compound  system  method  remark  result
c-indium(III) oxide  complex formed by fluorine on the oxygen site and magnesium on the indium site (F_O–Mg_In), charge +1, spin 1/2, on the In site with 6 O at a mean 2.18 Å, about C1 symmetry, nucleus: In with 6 O at 2.13 to 2.30 Å, 4.83 Å from the atom with the most spin  r2SCAN on HSE06 geometries  -  CQ(¹¹⁵In) -95.6 MHz; net spin within the atom's Voronoi cell 0.000 electrons
amorphous SiO2 surface bearing 4.1 OH groups per nm²  reaction O-H* + Hf(NMe2)4 → O-Hf(NMe2)3* + HNMe2 (Hf(NMe2)4 = tetrakis(dimethylamido)hafnium) at a full inhibitor layer of (3-aminopropyl)triethoxysilane (bound by APTES + H* → SiC7H18NO2* + C2H6O; 1.4 per nm²), 1.45 nm² of surface per supercell  HSE06-D3(BJ)//r2SCAN+rVV10  not checked against measurements; one patch of a glass that a learned potential made; the slab has a lower form  energy of the adsorbed products relative to the separated reactants -0.50 eV; reaction energy from the separated reactants to the separated products -0.92 eV
β-silicon nitride  arsenic on the nitrogen site (As_N), at the N site with 3 Si neighbors (average distance 1.73 Å), spin moment 1 μB in the +1 charge state and 0 μB in the 0 charge state, with the 0 charge state in a metastable structure  HSE06 hybrid DFT  one charge is never the lowest (negative U); such barriers missed their lab check, and real ones can be far lower  classical barrier for electron capture at charge state +1 (configuration-coordinate diagram) 2.07 eV; Marcus activation energy for electron capture by the defect in charge state +1 2.25 eV; classical barrier to hole trapping by the defect in charge state 0, from configuration-coordinate curves 1.01 eV; Marcus barrier for valence-band hole capture by the 0 charge state 0.78 eV
the gas-phase dissociation ScCl2(OEt)⁺ → ScCl2 + OEt⁺ (rearranged)  -  ωB97M-V//ωB97X-D3(BJ)  not checked against measurements; unsure, as CCSD(T) disagrees  fragmentation energy at 0 K 1.40 eV